Calculated properties

According to r2SCAN, a (221)-oriented surface of AlY3 (space group #221) has an E_vac − EF of 2.99 eV.

According to r2SCAN, the (110) surface of Heusler YAu2In (space group Fm-3m) has an E_vac − EF of 3.93 eV.

At the r2SCAN level, a (111)-oriented surface of Ru2Y (space group #227) shows an E_vac − EF of 2.75 eV.

According to r2SCAN, a (110)-oriented surface of B2 NiTi (non-spin-polarized) has an E_vac − EF of 4.01 eV.